LDA run on monoclinic ordered SnS1.5Se0.5 (space group Cm), Cm order with 42% unlike pairs (remark: doubtful: it includes the strain energy of another functional's geometry) finished: energy difference ΔE with respect to the Cm arrangement having 33% dissimilar-atom pairs = 0.083 meV per atom
Stillinger-Weber (force field) run on monoclinic CdHgZn3Te5 (cadmium mercury zinc telluride) (space group Cm), Cm order with 67% unlike pairs finished: energy difference ΔE with respect to the Cm arrangement having 33% dissimilar-atom pairs = -0.035 meV per atom
PET-MAD-S 1.6 (machine-learned potential) run on monoclinic ordered Ga0.75Al0.25N (space group Cm), Cm order with 29% unlike pairs finished: energy difference ΔE with respect to the Cm arrangement having 33% dissimilar-atom pairs = -0.498 meV per atom